- Rb2HgSe2 (Ibam), neutral selenium vacancy, Se-rich growth conditions: r2SCAN+rVV10 defect formation energy 1.97 eV